First-principles data

the gas-phase ion-pair formation e⁻ + SiF(NH3) → SiF⁻ + NH3⁺ + e⁻ was studied in ωB97M-V//ωB97X-D3(BJ) (remark: not checked against measurements), where its thermodynamic threshold (T = 0 K) equals 10.11 eV.
Within r²SCAN, the O_i–O_i center in bixbyite indium sesquioxide (charge 0, atom: In with 7 O at 2.16 to 2.22 Å, 2.2 Å from the defect) is found to have a QTAIM atomic charge of In in the ground state of 1.98 e and a Δq_Bader(In) relative to the pristine bulk of 0.05 e.
Within r2SCAN+rVV10, a single W adatom on Ru(0001) with Ta in a quarter of its top layer (remark: the added element's arrangement is assumed) is found to have a distance to the closest Ru atom at the energetically most favorable site of 2.33 Å, a zad − z_top(clean) at the lowest-energy site of 1.64 Å, a Bader charge q in the most favorable site of 0.44 e and an unsigned Hirshfeld spin moment of the adatom in its ground-state adsorption site of 0.00 μ_B.
Within rev-vdW-DF2, cleavage of hydrogen from surface-bound CHOH, with COH and H both staying adsorbed, on Al3Ti(110) terminated by aluminum (remark: this method missed its lab check) is found to have a forward activation barrier from the adsorbed reactant of 0.47 eV.